Computed values

compound & space group & method & remark & formation energy from the elements [eV/atom] \\
\hline
TaMo2CrN4 & P3m1 & PBEsol & doubtful & -0.80 \\